| Formula | Case | Theory | Remark | ZPE correction to the forward barrier (H) [eV] | ΔE$_{ZPE}$‡ (forward, D) [eV] | ΔZPE‡_rev (H) [eV] | ZPE(transition state) − ZPE(final state) for deuterium [eV] | Reaction ZPE change, products minus reactants, with ¹H [eV] | Reaction-energy shift from zero-point motion for ²H [eV] |
|---|---|---|---|---|---|---|---|---|---|
| O vacancy near the SiO$_{2}$/4H-SiC(11-20) interface | 5.0 Å into the amorphous SiO2 from interface 1, total charge 0, reaction: Si-Si + H2 → Si-H + H-Si | r2SCAN | one path at one site in one model; only H's modes are counted; not checked against measurements | 0.034 | 0.024 | -0.114 | -0.080 | 0.148 | 0.104 |
| near-interface Ge dangling bond with two Si and one Ge back-bonds at SiO$_{2}$ on strain-relaxed Si$_{0.5}$Ge$_{0.5}$(001) | 0.5 Å into the Si0.5Ge0.5 from interface 2, total charge 0, reaction: Ge• + H2O → Ge-OH + H | r2SCAN | one path at one site in one model; the released atom ends up bonded, not free; only H's modes are counted; not checked against measurements | -0.204 | -0.145 | -0.087 | -0.062 | -0.117 | -0.083 |
| regular aluminum–oxygen bond near the interface of amorphous Al$_{2}$O$_{3}$ on SnO(001) | 0.4 Å into the amorphous Al2O3 from interface 1, total charge 0, reaction: Al-O + HF → Al-F + H-O | r2SCAN+rVV10 | one path at one site in one model; the bonds that change differ from those named; an end point may not be fully relaxed; may include a change elsewhere in the stack; more than one step, with one saddle converged; the path dips below its start; HSE06 and r2SCAN have different tops; only H's modes are counted; not checked against measurements | -0.124 | -0.088 | -0.149 | -0.106 | 0.025 | 0.018 |